Calculated properties

Calculations on Si_i in beta-Si3N4 (charge -1, spin 1/2, about Cs symmetry, nucleus: N with 4 Si at 1.80 to 2.08 Å, 2.08 Å from the atom with the most spin) with HSE06 yield a principal component of A(¹⁴N) with the smallest absolute value of 0.51 MHz, a ¹⁴N A-tensor eigenvalue of intermediate magnitude of -1.78 MHz, a largest-magnitude principal value of the ¹⁴N hyperfine tensor of -1.93 MHz and a core-polarization correction to the ¹⁴N Fermi-contact hyperfine coupling of -0.22 MHz.